When Ti2PbCN2 [P3m1] is calculated with MACE-MPA-0 (machine-learned potential) (remark: without LO-TO splitting), the ω_max(Γ) is 570 cm^-1.
We ran HSE06@PBE on HfZr3O8 [Amm2] (external pressure of 15 GPa) and found that its calculated direct band gap is 6.309 eV.
We ran LAK on HfTi2VSi4 [Pmm2] and found that its density of states N(E) averaged over approximately EF ± 0.2 eV is 0.441 states/eV per atom.
When Ba2ZrTiO6 [Fm-3m] is calculated with r2SCAN meta-GGA, the effective mass of electrons is 0.66 m_0.